DFT results

At the DFT (HSE06) level, copper nickel oxide (CuNi3O4) (Cmmm) shows a band gap of the HSE06 run from which G0W0 starts of 2.42 eV.
According to DFT (HSE06), tetragonal Cr2FeO4 has a band gap of the HSE06 run from which G0W0 starts of 2.76 eV.
At the DFT (HSE06) level, O2V(M) shows a band gap of the HSE06 run from which G0W0 starts of 2.00 eV.
According to DFT (HSE06), perovskite MnO3V (Pnma) has a band gap of the HSE06 run from which G0W0 starts of 1.52 eV.
According to DFT (HSE06), NiO4Te (P21/c) has a band gap of the HSE06 run from which G0W0 starts of 2.67 eV.
According to DFT (HSE06), manganese tin fluoride (MnSnF6) (R-3) (start: HSE06) has a band gap of the HSE06 run from which G0W0 starts of 4.05 eV.
At the DFT (HSE06) level, AsCuF7 (Imma) shows a band gap of the HSE06 run from which G0W0 starts of 4.99 eV.
At the DFT (HSE06) level, PbVO3 (P4mm) shows a band gap of the HSE06 run from which G0W0 starts of 3.23 eV.